Computed values

| formula | symmetry | case | theory | remark | result |
|---|---|---|---|---|---|
| BaCu<sub>2</sub>Se<sub>2</sub>(11-20) | P-3m1 | 8.3 Å thick | PET-MAD-S 1.6 (machine-learned potential) | - | E<sub>surf</sub> 0.36 J m-2 |
| Sc3Te4 | Cmmm | La substituting for Sc (site 1 of 2), 1 in 12 | MS-PBEl | - | density of electronic states g(E) within roughly 0.4 eV on either side of the Fermi level 0.385 states/eV per atom |
| Ba<sub>2</sub>NiCu(11-20) | R3m | 4.3 Å thick | SOGGA | - | calculated VBM–CBM gap 0.00 eV |
| Zr<sub>2</sub>Ir | I4/mcm | neutral Ir<sub>i</sub> defect, 24-atom simulation cell, Zr-rich chemical potentials | GGA-PBEsol | - | formation energy 2.45 eV |
| WAl<sub>12</sub> | Im-3 | Cd<sub>W</sub> defect, 1/4 substitution | GGA-PBEsol | doubtful | substitution energy 1.97 eV |
| BaSr<sub>5</sub>N<sub>3</sub>H<sub>3</sub> | P31m | - | WC | doubtful: it includes the strain energy of another functional's geometry | E<sub>f</sub> -0.67 eV per atom |
| KLiZnTe<sub>2</sub>(1 0 0) | I-4m2 | 13.0 Å thick | HSEsol | - | calculated VBM–CBM gap 2.08 eV |
| Pt<sub>7</sub>Ga<sub>2</sub>Sn | I4/mmm | - | GGA-PBEsol | - | bulk elastic modulus 207 GPa |
| Ga4AlN2P3 | R3m | Pb substituting for Ga (site 3 of 4), 1 in 12 | GGA-PBEsol | doubtful: it relaxed to a cell whose proportions differ from the given one's by over 8% | density of electronic states g(E) within roughly 0.4 eV on either side of the Fermi level 0.177 states/eV per atom |
| orthorhombic platinum silicide | Pnma | In<sub>Pt</sub> defect, 1/16 substitution | r2SCAN+SOC | - | density of electronic states g(E) within roughly 0.4 eV on either side of the Fermi level 0.266 states/eV per atom |
| CaB<sub>2</sub>C<sub>2</sub>(1 0 0) | I4/mcm | 10.7 Å thick | DFT-LDA | - | VBM depth below vacuum 5.41 eV |
| NaTmS<sub>2</sub> | R-3m | - | GGA-PBEsol | - | density of electronic states g(E) within roughly 0.4 eV on either side of the Fermi level 1.731 states/eV per atom; spin polarisation near the Fermi level -88.86 %; largest local magnetic moment (spin contribution) 1.669 μB |
| BaLa2Se3 | P-3m1 | Cl substituting for Se (next to 3 Ba and 3 La), 1 in 12 | r2SCAN+SOC | - | density of electronic states g(E) within roughly 0.4 eV on either side of the Fermi level 0.498 states/eV per atom |
| ordered Rb<sub>2</sub>Se<sub>0.5</sub>Te<sub>0.5</sub>(11-20) | R-3m | 5.8 Å thick | r²SCAN | - | calculated smallest valence-to-conduction band gap at the same k-point 2.091 eV |
| δ-lithium aluminate(1 1 0) | - | 6.9 Å thick | GW (G0W0@r2SCAN) | doubtful | calculated VBM–CBM gap 6.42 eV |
| FrAsSe3 | P21 | (100) surface, 19.8 Å film | sX-LDA | - | VBM depth below vacuum 4.44 eV |
| La<sub>3</sub>Ag<sub>3</sub>In(0 0 1) | P-1 | 14.6 Å thick | r²SCAN | - | E<sub>surf</sub> 0.81 J m-2 |
| m-lanthanum niobate | - | Al<sub>Nb</sub> defect, 1/4 substitution | r²SCAN | - | lattice parameter a 7.404 Å; lattice parameter b 11.58 Å; cell length c 5.242 Å; average bond length at the dopant site (4 nearest neighbors) 1.788 Å; relative change in volume per atom -0.626 % |
| ordered ZrSe<sub>1.5</sub>Te<sub>0.5</sub> | Cc | ultrathin sheet, number of layers: 1 | DFT-LDA | - | calculated VBM–CBM gap 0.17 eV |
| Lu<sub>2</sub>Pt(0 1 0) | Pnma | 4.6 Å thick | HSE | - | density of electronic states g(E) within roughly 0.4 eV on either side of the Fermi level 0.438 states/eV per atom |
| SiAsS | P-1 | ultrathin sheet, number of layers: 1 | HSE06+BSE | - | binding energy E<sub>b</sub> of the lowest-energy direct exciton 0.928 eV; energy of the first bright exciton 2.191 eV |
| Sn<sub>2</sub>As<sub>2</sub>Te<sub>5</sub> | P-3m1 | Cl<sub>Te</sub> defect (next to 3 As and 3 Sn), 1/20 substitution | HSEsol | doubtful | total magnetic moment per cell 0.500 μB; largest local magnetic moment (spin contribution) 0.040 μB |
| ordered InP<sub>0.5</sub>As<sub>0.5</sub>(11-20) | P-6m2 | 5.8 Å thick | MS-B86bl | doubtful: it includes the strain energy of another functional's geometry | E<sub>surf</sub> 0.42 J m-2 |
| ordered Bi<sub>2</sub>S<sub>2.5</sub>Se<sub>0.5</sub>(0 1 0) | C2/m | 8.1 Å thick | SCAN | doubtful: it includes the strain energy of another functional's geometry | E<sub>surf</sub> 0.27 J m-2 |